monoclinic Br<sub>3</sub>CuO<sub>2</sub>Y<sub>2</sub> [#6] was studied in r2SCAN+rVV10, where its net magnetization equals 0.00 μB per atom.